Calculated properties

the gas-phase dissociative ionization e⁻ + SeHI → SeH⁺ + I + 2 e⁻ by B2GP-PLYP-D3(BJ)//ωB97X-D3(BJ) (remark: not checked against measurements) => Eth (thermochemical, 0 K) 11.39 eV
wurtzite-structure GaN with 8.33% of its cation sites occupied by B, (0001) film, biaxial strain ε = -1%, one quasi-random cation arrangement in a Ga44B4N48 cell by DFT (LDA) (remark: not checked against measurements) => lattice parameter a 3.070 Å, unit-cell dimension along the c axis 5.084 Å
zincblende InP (space group F-43m, cubic), substitutional Al impurity at the In site (Al_In), neutral, defect concentration 1 × 10²⁰ cm⁻³ by HSE06 (partly with r²SCAN force constants) + T-matrix and Boltzmann transport (remark: the same calculation in r2SCAN missed its lab check) => average defect scattering rate of 0.5 THz phonons from the force-constant difference alone 0.0033 ns⁻¹, average defect scattering rate of 1 THz phonons from the force-constant difference alone 0.087 ns⁻¹, average defect scattering rate of 1.5 THz phonons from the force-constant difference alone 1.1 ns⁻¹, average defect scattering rate of 2 THz phonons from the force-constant difference alone 9.7 ns⁻¹, average defect scattering rate of 3 THz phonons from the force-constant difference alone 31 ns⁻¹
Si(100) (2×1) reconstructed surface with every dimer atom capped by one Cl, reaction HfCl4 → HfCl3* + Cl* (opening one of the surface's Si-Si bonds), 1.18 nm² periodic slab model by HSE06-D3(BJ)//r²SCAN+rVV10 (remark: not checked against measurements) => ΔE_rxn (separated reactants → adsorbed products) 1.67 eV
breaking of the germanium-germanium bond in GeF3-GeH3 (a molecular model of germanium) by liquid water, 3 further explicit waters, in pure water, a second alternative to the lowest path found, associative path by ωB97M-V/C-PCM//B3LYP-D4 (remark: this method missed its lab check; rough, as a constrained structure stands in for a saddle; ωB97M-V's barriers for Ge and SiGe are far above those from measured etch rates) => ΔG‡ at 25 °C (maximum rise in G from the reactants or any prior minimum) 198.7 kJ/mol
TiN (space group Fm-3m), A step (close-packed, with a square microfacet) on the N-ended (111) surface, unreconstructed, one layer high, from the vicinal (223) surface with terraces 12.0 Å wide, second lowest-energy edge termination in PBEsol at midway chemical potentials, whose least coordinated atom is Ti with 3 neighbours, with 1.3 fewer N atoms per period than the crystal and its terraces would have by r²SCAN+rVV10 on rescaled PBEsol geometries (remark: this method missed its lab check; a single point with large forces left, so relaxing it would change the energy; run without spin, though a magnetic state lies lower; the unreconstructed terrace may be unstable against steps) => E_step per period (μ halfway between the pure-element limits) -277 meV, formation energy per unit length of step edge (chemical potentials centered between the pure-element bounds) -92.6 meV/Å, step formation energy per period in the Ti-rich limit (μ_Ti of pure Ti) -3005 meV, step formation energy per period in the N-rich limit (μ_N of pure N) 2450 meV
aqueous conversion of [Pb(C3H4N2)(H2O)4]²⁺ (roughly square pyramidal, singlet, ligand bound by 1 ring N, protonated at ring N) to [Pb(C3H4N2)(H2O)2]²⁺ (trigonal pyramidal, singlet, ligand bound by 1 ring N, protonated at ring N), balanced by liquid water; ligand, in any protonation state: pyrazole by ωB97M-V/SMD//B3LYP-D4 with no outer waters (remark: not checked against measurements) => ΔG° at 25 °C -2.4 kJ/mol
amorphous InGaZnO4, In atom (bonded to 6 O; 2.56 Å from the defect) at interstitial H (charge +1; as a hydroxyl; nearest metals Zn at 2.3 Å, Zn at 2.5 Å, In at 2.5 Å, In at 2.6 Å and In at 2.8 Å) by DFT (r2SCAN) (remark: not checked against measurements; a learned potential made the glass; without the cell's charged background, about 0.2 eV higher per unit of positive charge; with the core hole its sign may differ) => In 1s BE shift (initial state only) vs. mean In BE of the defect-free film -0.47 eV, initial-state ΔBE(In 1s) vs. the same atom without the defect -0.21 eV
solid Lu(C2H12B2N)3(thf) (C2H12B2N has SMILES [BH3-][N+]([BH3-])(C)C), P21/c molecular crystal with 4 formula units in the primitive unit cell by rev-vdW-DF2 => crystal density 1.453 g/cm3, lattice parameter (unique axis) 10.729 Å
[Ta(C3H4O3)(OH)3(H2O)] species in an aqueous medium, distorted octahedral, singlet, ligand bound by 1 alcohol O and 1 carboxyl O; ligand, in any protonation state: L-lactate by B3LYP-D4/C-PCM with no outer waters => bond length from Ta to the ligand's alcohol O 1.945 Å, length of the bond between Ta and the carboxyl O of the ligand 2.120 Å, minimum Ta–OH bond distance 1.917 Å, longest Ta–OH bond 1.932 Å, d(Ta–OH2) 2.299 Å
antipolar o-Hf0.5Zr0.5O2 (Pbca) with 3.12% Ca cation substitution compensated by 1.56% vacancies on the O sublattice, εxx = εyy = 0% referred to the polar phase's (111) plane, this phase's own lowest-energy orientation, one SQS realization, Zr16Hf15CaO63 by r²SCAN+rVV10 (remark: not checked against measurements) => ΔE vs. polar Pca21 film -13.7 meV per formula unit
polar o-ZrO2 co-doped on the cation sublattice with Sc (6.25%) and Nb (6.25%), fully relaxed, single Zr28Sc2Nb2O64 SQS by r²SCAN+rVV10 => cell volume divided by the number of cation sites 33.63 Å3, d_polar, anion average, referenced to fluorite sites 0.287 Å